Calculated properties

MnFe2Si [P4/mmm, no. 123] | r2SCAN meta-GGA | volume-specific absorption cross-section σ_abs/V of a small sphere in H₂O (400–700 nm) 14 μm²/μm³ | volume-specific absorption cross-section σ_abs/V of a small sphere in H₂O (700–1350 nm) 3.3 μm²/μm³
Ti3Rh2Pt2 [C2/m] | r2SCAN meta-GGA | ε″ (interband, 3 eV) 27 | ε″ (interband, 5 eV) 11